Calculated properties

SnGe2Si7 [Imm2] was studied in r2SCAN50, where its calculated max. energy gap near EF equals 2.819 eV and its calculated HOMO-LUMO energy gap ΔEHL equals 2.819 eV.

Within HSE06, a neutral H interstitial defect (H(i)) in GaAl3AsSb3 [Amm2] (32 atoms/cell) is found to have a calculated max. energy gap near EF of 0.325 eV and a calculated HOMO-LUMO energy gap ΔEHL of 0.000 eV.

Within evGW@r2SCAN, a neutral Zr interstitial in ZrTi2O6 [C2] (36-atom cell) is found to have a calculated max. energy gap near EF of 3.608 eV and a calculated HOMO-LUMO energy gap ΔEHL of 2.169 eV.

hexagonal InGaO3 [P63/mmc] was studied in mBJ, where its calculated max. energy gap near EF equals 3.739 eV and its calculated HOMO-LUMO energy gap ΔEHL equals 3.739 eV. Experiment gives InGaO3 (β-Ga2O3 type, C2/m) a band gap of 3.3 eV (approximate).